Calculated properties

Task: estimate the AM05 result for VMn2Ge in P4/mmm (+1.2% biaxial strain in the (100) plane).
Answer: magnetization M 0.2 μB per atom

Task: estimate the SOGGA11 result for Fe7Pd2 in P-3m1, No. 164.
Answer: magnetization M 2.2 μB per atom

Task: estimate the PBEsol result for ZrRuMnAl in F-43m, No. 216.
Answer: magnetization M 0.5 μB per atom

Q: What does PBEsol give for SrCo3V4O12 in Im-3, No. 204 (keeping the CaCo3V4O12 lattice)?
A: The magnetization M is 0.4 μB per atom.